DFT results

AlGaSe4Tl2 in I-42m was studied in MACE-MPA-0 (machine-learned potential) (remark: doubtful: the cell and its end members may not have kept one structure), where its energy of mixing from TlGaSe2 and TlAlSe2 in the I4/mcm structure equals 2.310 meV/atom.